Computed values

unsupported (101) nanosheet comprising 8 cationic layers of orthorhombic Pca21-HfO2, polar axis ∥ c, 3 O_ads (peroxide)/36 Å² on each face by r²SCAN+rVV10 (remark: not checked against measurements) => interlayer relaxation between cation layers 1 and 2 relative to the bulk (numbered from the positive polar surface) -7.5 %, interlayer relaxation between cation layers 2 and 3 relative to the bulk (numbered from the positive polar surface) 13.0 %, interlayer relaxation between cation layers 3 and 4 relative to the bulk (numbered from the positive polar surface) 4.8 %, interlayer relaxation between cation layers 4 and 5 relative to the bulk (numbered from the positive polar surface) -0.4 %, interlayer relaxation between cation layers 5 and 6 relative to the bulk (numbered from the positive polar surface) 5.9 %, interlayer relaxation between cation layers 6 and 7 relative to the bulk (numbered from the positive polar surface) 1.7 %
6-cation-layer free-standing (0001) slab of hexagonal wurtzite ZnO (P63mc), 2 by 2 cell, the positive face taking up 1 F⁻ and the negative face the same number of H⁺ for every 36 Å² by r²SCAN+rVV10 (remark: not checked against measurements) => interlayer relaxation between cation layers 1 and 2 relative to the bulk (numbered from the positive polar surface) -3.7 %, interlayer relaxation between cation layers 2 and 3 relative to the bulk (numbered from the positive polar surface) -2.3 %, interlayer relaxation between cation layers 3 and 4 relative to the bulk (numbered from the positive polar surface) -2.1 %, interlayer relaxation between cation layers 4 and 5 relative to the bulk (numbered from the positive polar surface) -2.0 %, interlayer relaxation between cation layers 5 and 6 relative to the bulk (numbered from the positive polar surface) -1.8 %
unsupported (011) nanosheet comprising 8 cationic layers of orthorhombic Pca21-ZrO2, polar axis: c, surface substitution: one O by 2 F, substitutions per face: 3, cell area: 38 Å² by r²SCAN+rVV10 (remark: not checked against measurements) => interlayer relaxation between cation layers 1 and 2 relative to the bulk (numbered from the positive polar surface) -11.0 %, interlayer relaxation between cation layers 2 and 3 relative to the bulk (numbered from the positive polar surface) 8.2 %, interlayer relaxation between cation layers 3 and 4 relative to the bulk (numbered from the positive polar surface) 1.6 %, interlayer relaxation between cation layers 4 and 5 relative to the bulk (numbered from the positive polar surface) 1.6 %, interlayer relaxation between cation layers 5 and 6 relative to the bulk (numbered from the positive polar surface) -1.4 %, interlayer relaxation between cation layers 6 and 7 relative to the bulk (numbered from the positive polar surface) 9.9 %
freestanding TiO2 thin film with (110) surfaces and 4 cation layers derived from the orthorhombic α-PbO2-type structure (Pbcn), top and bottom surfaces each with 2 HF added per 35 Å², Miller indices of the 4.5 × 5.5 × 4.9 Å cell by r²SCAN+rVV10 (remark: not checked against measurements) => percent change in the distance between cation planes 1 and 2 with respect to the bulk (counting inward from each surface and averaging the two) 0.1 %, percent change in the distance between cation planes 2 and 3 with respect to the bulk (counting inward from each surface and averaging the two) 0.1 %
a free-standing (011) film of 12 cation layers cut from antipolar orthorhombic (Pbca) Hf0.5Zr0.5O2, indexed on a 10.0 × 5.2 × 5.1 Å cell, Hf and Zr in alternate planes, bare by r²SCAN+rVV10 (remark: this method missed its lab check) => (d_1,2 − d_bulk)/d_bulk for cation planes numbered from the face with higher E_vac -10.8 %, (d_2,3 − d_bulk)/d_bulk for cation planes numbered from the face with higher E_vac 3.7 %, (d_3,4 − d_bulk)/d_bulk for cation planes numbered from the face with higher E_vac 0.0 %, (d_4,5 − d_bulk)/d_bulk for cation planes numbered from the face with higher E_vac 0.0 %, (d_5,6 − d_bulk)/d_bulk for cation planes numbered from the face with higher E_vac -0.3 %, (d_6,7 − d_bulk)/d_bulk for cation planes numbered from the face with higher E_vac 0.2 %